| compound | theory | remark | result |
|---|---|---|---|
| tetragonal CuInSe2(110) covered by orthorhombic CaZrO3(100), lattice match 2 | r2SCAN+rVV10 | - | ideal work of separation 1.10 J m-2; minimum atom–atom distance between film and substrate 2.00 Å; interface dipole (ID) -1.11 eV |
| I4/mmm Gd2BiO2(101) on P21/c La2SiO5(100) | r2SCAN+rVV10 | this method failed a lab check: work of separation | ideal work of separation 1.15 J m-2 |
| perovskite YScO3(001) covered by orthorhombic KNbO3(010) | r2SCAN+rVV10 | - | ideal work of separation 2.57 J m-2; minimum atom–atom distance between film and substrate 2.06 Å; interface dipole (ID) 0.380 eV |
| tetragonal Ni3P(110) covered by fcc Al(100) | r2SCAN+rVV10 | - | ideal work of separation 2.84 J m-2; minimum atom–atom distance between film and substrate 2.30 Å; Φ(Al) − Φ(Ni3P) -0.482 eV |
| hexagonal BaAg5(10-10) covered by tetragonal Sn(101) | r2SCAN+rVV10 | - | ideal work of separation 1.35 J m-2; minimum atom–atom distance between film and substrate 2.84 Å; Φ(Sn) − Φ(BaAg5) 1.25 eV |
| cubic LaRu2(111) covered by MAX-phase Ti2GaN(0001) | r2SCAN+rVV10 | - | ideal work of separation 3.42 J m-2; minimum atom–atom distance between film and substrate 2.45 Å; Φ(Ti2GaN) − Φ(LaRu2) 2.84 eV |
| cubic SrTiO3(110) covered by trigonal BaMg2As2(0001) | r2SCAN+rVV10 | - | ideal work of separation 0.919 J m-2; minimum atom–atom distance between film and substrate 1.96 Å; interface dipole (ID) 0.0924 eV |
| Cmcm Zr3AlN(010) on Im-3m Li(110) | r2SCAN+rVV10 | - | ideal work of separation 2.16 J m-2; minimum atom–atom distance between film and substrate 2.58 Å; Φ(Zr3AlN) − Φ(Li) 0.886 eV |